First-principles data

PbCdO2 (#99), at 6 gigapascals
functional: HSE06@PBE
calculated lowest direct band-gap energy E_dir: 2.343 eV

CaCu5-type Co5La (#191), (0001)-plane biaxial strain: +0.75%
functional: DFT (PBE)
relative change in the (0001) interplanar spacing: -0.755 %